{"compound": "PH3 adsorbed on bare rutile-phase SnO2(110)", "system": "molecular adsorbate, areal density 0.78 nm⁻²", "method": "r2SCAN+rVV10", "remark": "electrons probably enter the slab's conduction band, so it's sensitive to the cell and method; a lower structure may have been missed", "closest bonding distance of adsorbate P to surface O [Å]": 1.53, "maximum change in P–H bond length upon adsorption [Å]": -0.021}